Simulation summary

1. TaNbWVS8 (Pmm2): SOGGA (remark: doubtful: it includes the strain energy of another functional's geometry) mixing enthalpy with respect to Pmm2 Ta2WVS8 and Pmm2 Nb2WVS8 -1.741 meV atom⁻¹